According to r2SCAN, from the optical spectrum, Cu₂CoSc₈ in C2/m, monoclinic has a plasma frequency of the Drude term of 1.49 eV.